crystal	case	functional	remark	dε(0/-1)/dP, referenced to the VBM [meV/GPa]	d(EC − ET)/dp, 0/-1 level [meV/GPa]
rhombohedral perovskite lanthanum aluminium oxide	F(O)–V(La) center, most favourable atomic arrangement for each defect charge	HSEsol	rough, as the host's stress is far from linear; not checked against measurements	-2	-9